{"formula": "orthorhombic Ca2Pt2Sn", "sg": "Immm, orthorhombic", "xc": "PBEsol", "cell volume per atom [Å³ per atom]": 22.1}
{"formula": "hexagonal NbRu2", "sg": "P63/mmc, hexagonal", "xc": "r²SCAN", "cell volume per atom [Å³ per atom]": 14.9}
{"formula": "tetragonal Ta3In", "sg": "P4/mmm, tetragonal", "xc": "PET-OMAD-S (machine-learned potential)", "cell volume per atom [Å³ per atom]": 18.4}
{"formula": "monoclinic Ga3TeSe2", "sg": "Cm, monoclinic", "case": "biaxial ε∥ = +0.5%, (001) plane", "xc": "PET-OMAD-S+D3(BJ) (machine-learned potential)", "cell volume per atom [Å³ per atom]": 24.8}
{"formula": "trigonal HfTi3Si2C6", "sg": "P3m1, trigonal", "case": "biaxial ε∥ = -0.75%, (0001) plane", "xc": "r²SCAN", "cell volume per atom [Å³ per atom]": 12.5}
{"formula": "hexagonal K4Na2AsSb", "sg": "P-6m2, hexagonal", "xc": "r²SCAN+rVV10", "cell volume per atom [Å³ per atom]": 34.3}
{"formula": "HfTi5C6", "sg": "P-3m1", "xc": "PET-OMat-S (machine-learned potential)", "cell volume per atom [Å³ per atom]": 10.6}
{"formula": "orthorhombic Rh2Sn3Pb", "sg": "Fmm2, orthorhombic", "xc": "PET-MAD-S 1.6 (machine-learned potential)", "cell volume per atom [Å³ per atom]": 20.4}
{"formula": "monoclinic Ge7C", "sg": "Cm, monoclinic", "xc": "vdW-DF3-opt2", "cell volume per atom [Å³ per atom]": 20.1}
{"formula": "tetragonal In4NP3", "sg": "P-4m2, tetragonal", "xc": "PBEsol", "cell volume per atom [Å³ per atom]": 22.5}
{"formula": "N2O", "sg": "Pnma", "xc": "LDA", "cell volume per atom [Å³ per atom]": 12.7}
{"formula": "tetragonal Ta2Pd5RuSi4", "sg": "I4/mmm, tetragonal", "xc": "PET-MAD-S 1.6 (machine-learned potential)", "cell volume per atom [Å³ per atom]": 14.3}
{"formula": "rhombohedral CaAgSCl", "sg": "R-3m, rhombohedral", "xc": "r²SCAN+D3(BJ)", "cell volume per atom [Å³ per atom]": 22.8}
{"formula": "CrB-type YGe", "case": "biaxial ε∥ = +1.6%, (001) plane", "xc": "r²SCAN", "cell volume per atom [Å³ per atom]": 23.2}
{"formula": "In7N3As3Sb", "sg": "Imm2", "case": "-1.6% uniaxial strain along [001]", "xc": "PET-OMAD-S (machine-learned potential)", "cell volume per atom [Å³ per atom]": 22.6}
{"formula": "tetragonal Ag2HgGeTe4", "sg": "I-42m, tetragonal", "xc": "PET-OMat-S+D3(BJ) (machine-learned potential)", "cell volume per atom [Å³ per atom]": 31.7}